r²SCAN gives MoMnNi14 (P4/mmm) a unit-cell edge length a of 4.991 angstrom and a lattice constant c of 7.053 angstrom. GGA-PBEsol gives Fe replacing Ru (FeRu) in RuIr3Co3 (P6_3/m) (1 in every 4 substituted) a unit-cell edge length a of 6.904 angstrom, a lattice constant c of 4.186 angstrom, an average of the 12 shortest interatomic distances from the doping site of 2.563 angstrom and a volumetric strain based on volume per atom of -0.596 %. r²SCAN gives Hf6FeSe2 (P31m) a unit-cell edge length a of 7.477 angstrom and a lattice constant c of 3.460 angstrom. GGA-PBEsol predicts that CaGaAlS4 (Cmcm) has a unit-cell edge length a of 7.478 angstrom, a b-axis length of 11.27 angstrom and a lattice constant c of 7.431 angstrom.